Calculated properties

We ran r²SCAN on CoCu$_3$Al$_3$ [No. 160] and found that its energy of formation is -0.12 eV per atom.

When SnCd$_3$SeTe$_3$ [No. 38] (+1.5% shear, axes [100] and [010]) is calculated with HSE06, the mean distance to the nearest neighbour is 2.811 Å, the shortest distance from Cd to its first shell of neighbours is 2.695 Å and the longest distance from Cd to its first shell of neighbours is 2.985 Å.

We ran r2SCAN+rVV10 on CsCl-type CoSi [No. 221] (-3% biaxial strain parallel to (001)) and found that its density of states within about 0.2 eV of the Fermi level is 0.429 states/eV per atom, its mean Fermi velocity is 3.619 10⁵ m/s, its spin polarisation near the Fermi level is -47.40 %, its largest spin moment on one atom is 0.720 μB and its mean in-plane stress, positive in tension is -2.896 GPa.

We ran HSE06 on FePt3Ni2 [P1] (P1 order) and found that its density of states within about 0.4 eV of the Fermi level is 0.346 states/eV per atom, its spin polarisation near the Fermi level is -28.54 % and its largest spin moment on one atom is 3.628 μB.

When YAlO2S [P4mm] is calculated with TASK, the mean electron mass is 0.56 electron masses.

We ran HSE06 on Ta6NiPt [Pm-3] and found that its calculated band gap is 0.00 eV.

We ran PBEsol+DMFT on Ni2GeO4 [Fd-3m] (+3% uniaxial strain along [110]) and found that its largest lasting moment of a d shell in the paramagnet is 1.878 μB and its largest instantaneous moment of a d shell is 1.911 μB.

We ran PET-OMat-S (machine-learned potential) on CrRu$_6$Sn [No. 123] and found that its elastic constant C44 is 109.8 GPa, its Poisson's ratio (Hill average) is 0.327, its longitudinal speed of sound in a polycrystal is 5.642 km/s, its transverse speed of sound in a polycrystal is 2.861 km/s and its elastic Debye temperature is 392.4 K.

When In$_2$B$_2$Al$_3$Sb$_7$ [No. 160] is calculated with PET-OMat-S+D3(BJ) (machine-learned potential), the shear modulus (Hill average) is 24.16 GPa, the Young's modulus (Hill average) is 63.03 GPa, the elastic constant C11 is 81.06 GPa, the elastic constant C12 is 34.01 GPa, the elastic constant C13 is 35.69 GPa and the elastic constant C33 is 118.6 GPa.

When Sn$_3$S$_2$Se$_4$ [No. 156] is calculated with PBEsol+D3(BJ), the calculated smallest direct gap is 0.999 eV.

We ran r²SCAN on Cu$_4$In$_3$Sn$_2$Sb [No. 156] and found that its energy of formation is 0.01 eV per atom.

We ran r²SCAN on Ti$_3$VAl$_2$N$_2$ [No. 164] (P-3m1 ordered phase, 17% dissimilar pairs) and found that its density is 4.525 g/cm³, its mean distance to the nearest neighbour is 2.234 Å, its lattice constant a is 2.945 Å and its lattice constant c is 27.01 Å.

When CoPSe$_4$ [No. 12] is calculated with r2SCAN+rVV10, the energy of formation is -0.23 eV per atom.

When cubic BaNbO$_3$ (+0.5% biaxial strain parallel to (111)) is calculated with rSCAN, the density of states within about 0.2 eV of the Fermi level is 0.255 states/eV per atom.

When In$_3$AsS$_3$ [No. 8] is calculated with MACE-MPA-0 (machine-learned potential), the bulk modulus is 29 GPa.

We ran PBEsol on MnTiCl$_6$ [No. 148] (+1.12% shear, axes [11-20] and [0001]) and found that its net moment is 0.62 μB per atom.